[DFT (PBE)] HfWSiPd [Pmmm, No. 47]: mass density = 12.78 g/cm^3, mean nearest-neighbour distance = 2.739 angstrom, a-axis length = 3.477 angstrom, b = 4.233 angstrom, unit cell dimension c = 4.385 angstrom, average Pd-site bond length (14 nearest neighbors) = 2.950 angstrom